Simulation summary

the gas-phase dissociation SiI(NMe2) → Si(NMe2) + I was studied in PBE0-D3(BJ)//ωB97X-D3(BJ) (remark: not checked against measurements), where its BDE at 0 K equals 3.04 eV. Within PBE0-D3(BJ)//ωB97X-D3(BJ), the gas-phase dissociation P(OH)3 → P(OH)2 + OH (remark: not checked against measurements) is found to have a BDE at 0 K of 4.33 eV. Within B2GP-PLYP-D3(BJ)//ωB97X-D3(BJ), the gas-phase dissociation (SiMeCl2)2 → SiMeCl2 + SiMeCl2 (parent molecule: 1,1,2,2-tetrachloro-1,2-dimethyldisilane) (remark: not checked against measurements) is found to have a BDE at 0 K of 3.37 eV. Within ωB97M-V//ωB97X-D3(BJ), the SiHSiH + H channel of gas-phase Si2H3 dissociation (parent molecule: disilenyl radical) (remark: not checked against measurements) is found to have a BDE at 0 K of 2.03 eV. the Al(OH)2 + F channel of gas-phase AlF(OH)2 dissociation was studied in CCSD(T)//ωB97X-D3(BJ) (remark: not checked against measurements), where its BDE at 0 K equals 6.80 eV. Within r2SCAN-D4//ωB97X-D3(BJ), the SiBr2 + Cl channel of gas-phase SiClBr2 dissociation (remark: not checked against measurements) is found to have a BDE at 0 K of 3.14 eV. Within r2SCAN-D4//ωB97X-D3(BJ), the Al(CF3) + H channel of gas-phase AlH(CF3) dissociation (remark: not checked against measurements) is found to have a BDE at 0 K of 2.13 eV. the gas-phase dissociation Si(iPr)Cl3 → Si(iPr)Cl2 + Cl was studied in ωB97M-V//ωB97X-D3(BJ) (remark: not checked against measurements), where its BDE at 0 K equals 4.89 eV. Within ωB97M-V//ωB97X-D3(BJ), the gas-phase dissociation SiH3(dmp) → SiH3 + dmp (dmp: 3-dimethylaminopropyl) (remark: not checked against measurements) is found to have a BDE at 0 K of 3.72 eV. cleavage of the YCl3–AsH3 bond in gas-phase YCl3(AsH3) was studied in B2GP-PLYP-D3(BJ)//ωB97X-D3(BJ) (remark: not checked against measurements), where its BDE at 0 K equals 0.88 eV. the Zn + S dissociation channel of the isolated ZnS molecule was studied in r2SCAN-D4//ωB97X-D3(BJ) (remark: not checked against measurements), where its BDE at 0 K equals 1.54 eV. the gas-phase dissociation Ru(CO)2(N2) → Ru(CO)2 + N2 was studied in CCSD(T)//ωB97X-D3(BJ) (remark: not checked against measurements), where its BDE at 0 K equals 0.82 eV. Within B2GP-PLYP-D3(BJ)//ωB97X-D3(BJ), the InHI + H channel of gas-phase InH2I dissociation (remark: not checked against measurements) is found to have a BDE at 0 K of 2.76 eV. the gas-phase dissociation AsHPh → AsH + Ph was studied in B2GP-PLYP-D3(BJ)//ωB97X-D3(BJ) (remark: not checked against measurements), where its BDE at 0 K equals 3.08 eV. the gas-phase dissociation CoMe(CO)3 → Co(CO)3 + CH3 was studied in ωB97M-V//ωB97X-D3(BJ) (remark: not checked against measurements; the double hybrid and the other functionals disagree; a ground state's spin is unsure), where its BDE at 0 K equals 1.60 eV. Within PBE0-D3(BJ)//ωB97X-D3(BJ), the gas-phase dissociation MgEt2 → MgEt + C2H5 (remark: not checked against measurements) is found to have a BDE at 0 K of 2.15 eV.